gaseous NiFCl, name: chlorofluoronickel by ωB97M-V//ωB97X-D3(BJ) -> Ni 3d character of the added electron's orbital in the geometry-optimised anion 89 %, Cl 3p character of the added electron's orbital in the geometry-optimised anion 6 %, F 2p character of the added electron's orbital in the geometry-optimised anion 5 %, root-mean-square (RMS) radius of the orbital occupied by the extra electron in the geometry-optimized anion 1.0 Å